{"compound": "hydrogen-passivated Ge(100)-2×1 surface with a single H on every dimer atom", "system": "surface Ge atom (bonded to H and 2 Ge, and to Mo of the adsorbate; 0.1 Å above the adsorbate-free surface's top heavy atom) beside reacted MoO2Cl2 (inserted into a surface Ge-Ge bond), surface coverage 0.78 nm⁻²", "method": "r2SCAN ΔSCF on r2SCAN+rVV10 geometries", "remark": "its lab check passed, but had no case like this; a 3p hole stands in for the 3d one; other products may be lower", "E_B(Ge 3d5/2) (adsorbate-free surface E_vac = 0, calibrated to one experimental line) [eV]": 33.62, "Ge 3d5/2 binding energy shift relative to the substrate peak [eV]": -0.04, "initial-state contribution to the Ge 3d5/2 core-level shift relative to the substrate peak [eV]": -0.23, "final-state (screening) contribution to the Ge 3d5/2 binding energy shift from the substrate line [eV]": 0.19}